formula & space group & theory & transverse speed of sound in a polycrystal [km/s] & elastic Debye temperature [K] \\
\hline
GaAl2B2N5 & Imm2 & DFT-PBEsol & 6.218 & 1001 \\